Simulation summary

crystal & space group & theory & result \\
\hline
C8H14CdCl2N6O2 & P-1 & r2SCAN+rVV10 & Cd 4d PDOS per atom integrated over occupied states 10; occupied Cd 4d band center relative to the valence band maximum -6.62 eV; C 2p PDOS per atom integrated over occupied states 2.4; occupied C 2p band center relative to the valence band maximum -5.51 eV; O 2p PDOS per atom integrated over occupied states 4.7; occupied O 2p band center relative to the valence band maximum -2.94 eV \\
CrGeON & Pmc2$_{1}$ & DFT-r2SCAN & Cr 3d PDOS per atom integrated over occupied states 4.8; occupied Cr 3d band center relative to the valence band maximum -0.81 eV; Ge 4s PDOS per atom integrated over occupied states 0.7; occupied Ge 4s band center relative to the valence band maximum -9.82 eV; Ge 4p PDOS per atom integrated over occupied states 1.1; occupied Ge 4p band center relative to the valence band maximum -5.95 eV \\
Na$_{3}$Bi$_{2}$Cl$_{9}$ & P321 & r2SCAN+rVV10 & Bi 6s PDOS per atom integrated over occupied states 2.0; occupied Bi 6s band center relative to the valence band maximum -9.07 eV; Bi 6p PDOS per atom integrated over occupied states 1.8; Cl 3p PDOS per atom integrated over occupied states 5.6; occupied Cl 3p band center relative to the valence band maximum -1.88 eV \\
Mg4In7Sn & P-1 & DFT-r2SCAN & Sn 5p PDOS per atom integrated over occupied states 2.7; occupied Sn 5p band center relative to the Fermi level -3.23 eV \\
Sc2CoGaSe & P4/nmm & DFT-r2SCAN & Ga 4p PDOS per atom integrated over occupied states 2.7; occupied Ga 4p band center relative to the Fermi level -2.47 eV; Se 4p PDOS per atom integrated over occupied states 4.8; occupied Se 4p band center relative to the Fermi level -4.92 eV \\
ScZr12In3 & P4/mmm & DFT-r2SCAN & Sc 3d PDOS per atom integrated over occupied states 1.7; occupied Sc 3d band center relative to the Fermi level -1.17 eV; Zr 4d PDOS per atom integrated over occupied states 3.1; occupied Zr 4d band center relative to the Fermi level -1.37 eV; In 5s PDOS per atom integrated over occupied states 1.1; occupied In 5s band center relative to the Fermi level -6.29 eV \\
Ac$_{2}$O$_{2}$S & P$\bar{3}$m1 & DFT-r2SCAN & Ac 6d PDOS per atom integrated over occupied states 1.2; occupied Ac 6d band center relative to the valence band maximum -1.79 eV; Ac 5f PDOS per atom integrated over occupied states 0.4; occupied Ac 5f band center relative to the valence band maximum -1.26 eV; O 2p PDOS per atom integrated over occupied states 4.7; occupied O 2p band center relative to the valence band maximum -1.55 eV \\
PbB$_{2}$Cl$_{8}$ & C2/c & r2SCAN+rVV10 & Pb 6s PDOS per atom integrated over occupied states 2.0; occupied Pb 6s band center relative to the valence band maximum -6.01 eV; Pb 6p PDOS per atom integrated over occupied states 1.2; B 2p PDOS per atom integrated over occupied states 2.1; Cl 3p PDOS per atom integrated over occupied states 5.2; occupied Cl 3p band center relative to the valence band maximum -1.95 eV \\
Cr$_{3}$AlB$_{4}$ & Pmmm & DFT-r2SCAN & Cr 3d PDOS per atom integrated over occupied states 5.2; occupied Cr 3d band center relative to the Fermi level -2.70 eV; Al 3p PDOS per atom integrated over occupied states 2.0; occupied Al 3p band center relative to the Fermi level -4.51 eV; B 2p PDOS per atom integrated over occupied states 2.5; occupied B 2p band center relative to the Fermi level -5.88 eV \\
La$_{11}$Ni$_{4}$Sn$_{6}$ & C2/m & DFT-r2SCAN & La 5d PDOS per atom integrated over occupied states 2.1; occupied La 5d band center relative to the Fermi level -1.68 eV; La 4f PDOS per atom integrated over occupied states 0.1; occupied La 4f band center relative to the Fermi level -1.28 eV; Ni 3d PDOS per atom integrated over occupied states 8.8; occupied Ni 3d band center relative to the Fermi level -1.72 eV \\
SnN$_{2}$I$_{2}$ & C2/m & r2SCAN+rVV10 & I 5p PDOS per atom integrated over occupied states 5.2; occupied I 5p band center relative to the valence band maximum -1.97 eV \\
BaLaO$_{2}$I & P2$_{1}$/m & r2SCAN+rVV10 & Ba 5p PDOS per atom integrated over occupied states 5.9; occupied Ba 5p band center relative to the valence band maximum -10.33 eV; La 5d PDOS per atom integrated over occupied states 1.4; occupied La 5d band center relative to the valence band maximum -1.57 eV; La 4f PDOS per atom integrated over occupied states 0.2; occupied La 4f band center relative to the valence band maximum -0.76 eV \\